H_i defect in amorphous Ga-Zn oxide, cation ratio Ga:Zn = 2:1, 168-atom supercell, sample 8 by DFT (r2SCAN) (remark: a learned potential made the glass; the activation energy is too high, to judge by measurements) → long-range migration barrier from the deepest site (charge +1) 1.32 eV
an O vacancy in amorphous Ga-Zn oxide (Ga:Zn = 1:1), 162-atom sample no. 7 by HSE06 (relaxed in HSE06) (remark: a learned potential made the glass; not checked against measurements) → long-range migration barrier from the deepest site (charge +2) 1.82 eV
oxygen vacancy in amorphous In–Ga–Zn–O (In:Ga:Zn = 3:2:1), 174-atom supercell, sample 7 by HISS (remark: a learned potential made the glass; not checked against measurements) → long-range migration barrier from the deepest site (charge +2) 1.39 eV
oxygen vacancy in amorphous mixed In–Zn oxide, metal ratio In:Zn = 1:2, 156-atom supercell, sample 1 by HISS (remark: a learned potential made the glass; not checked against measurements) → long-range migration barrier from the deepest site (charge +2) 1.27 eV